Formula	Space group	Method	Result
BiAg2SbF8	I4/mmm	PBEsol	E_f -1.83 eV/atom
Ni3Rh	Pm-3m	MS-B86bl	total magnetic moment per atom 0.79 Bohr magnetons per atom